Calculations on Ag3PSe4 in I-42m with rMGGAC (remark: doubtful) yield a hole mass (harmonic mean over directions) of 0.792 m_e.

Calculations on RbK2H2F in I4/mmm with MS0 yield a hole mass (harmonic mean over directions) of 1.621 m_e.